DFT results

CoPdSb2 in P-3m1, (10-10) surface, 17.1 Å film by rMS-RPBEl (remark: doubtful: it includes the strain energy of another functional's geometry) => E_surf 0.89 J/m2
AgGaSeSO8 in Cm, monoclinic by r²SCAN (remark: doubtful: the cell is unstable against strain in DFT) => Hill-averaged shear modulus GH 27.76 GPa, E_Hill 70.92 GPa, ν (Hill average) 0.278, vL (polycrystal) 4.473 km/s, transverse elastic wave velocity in the polycrystal 2.482 km/s, θD from elastic constants 351.9 K
C15b Laves phase MgCu4Sn, Sb on the Sn site (Sb_Sn), substituted fraction x = 1/4 by r²SCAN => substitutional energy 0.29 eV
ordered Zn0.5Cd0.5Se in Pmn2_1, orthorhombic by vdW-DF-cx => mixing enthalpy with respect to P42/mnm ZnSe and P42/mnm CdSe -4.394 meV/atom
ordered W0.25Mo0.75Ru in P-6m2, hexagonal by AM05 (remark: doubtful: it includes the strain energy of another functional's geometry) => ΔEf 0.09 eV per atom
lithium oxide(100) surface in P4_2/mnm, tetragonal, 10.7 Å thin film by r²SCAN => computed min. direct gap 2.544 eV
dicobalt silicide(110) surface in Pnma, orthorhombic, 5.8 Å thin film by PBEsol+DMFT => highest long-lived on-site d-electron moment in the paramagnetic (PM) phase 0.826 Bohr magnetons, maximum equal-time d-shell moment 1.540 Bohr magnetons, quasiparticle mass enhancement 1/Z 2.086
wurtzite cadmium selenide, Hg on the Cd site (Hg_Cd), substituted fraction x = 1/18 by PET-OMat-S (machine-learned potential) => substitutional energy 0.89 eV
CaPd2GeSi in P4/nmm, neutral Ge-on-Pd antisite (4-fold site), 40-atom cell, from the pure elements by r2SCAN+SOC => formation energy 1.05 eV
ordered Ta0.5Nb1.5SnO6 in P1, triclinic by r²SCAN (remark: doubtful) => electron effective mass 1.76 m0
Mg2MnSe3 in Imm2, orthorhombic by GGA-PBEsol (remark: not the ground state; without LO-TO splitting) => highest phonon wavenumber at q = 0 (without LO–TO splitting) 283 1/cm
Ga5N2P3 in Imm2, orthorhombic by MACE-MPA-0 (machine-learned potential) => θD from elastic constants 391.4 K
alpha-yttrium dicarbide, Ba on the Y site (Ba_Y), substituted fraction x = 1/8 by HSE12s => DOS near EF (about ±0.4 eV) 0.230 states/eV per atom
Mg2AgInS4 in Cm, (010) surface, 10.1 Å film by AM05 => E_vac − E_VBM 5.38 eV
Sc3P2 in Pnma, orthorhombic by r²SCAN => lattice constant a 6.945 angstrom, unit-cell edge length b 3.773 angstrom, lattice parameter c 14.43 angstrom, crystallographic density Dx 3.459 g/cm^3, average nearest-neighbour interatomic distance 2.611 angstrom, shortest nearest-neighbor distance 2.596 angstrom
Ta4WRu3 in I4/mmm, Nb substituting for Ta, 1 in 16 by HISS => DOS near EF (about ±0.4 eV) 0.467 states/eV per atom